TlSe-type InGaTe2 by HISS+SOC → theoretical lowest direct band-gap energy E_dir 0.299 eV
Cd2Zn3O5 [I-4m2] by HSE03 → theoretical band gap 1.4 eV [experiment: Cd0.4Zn0.6O (alloy, wurtzite, P63mc): optical gap 2.95 eV (direct, electrodeposited polycrystalline film, optical transmission)]
ZnMnO3 [R-3] by DSH → magnetic moment per atom 0.6 μB per atom
Ru4Zn2AlGe [P4/mmm] by SevenNet-l3i5 (machine-learned potential) (remark: without LO-TO splitting) → highest Γ-point phonon frequency 264 cm⁻¹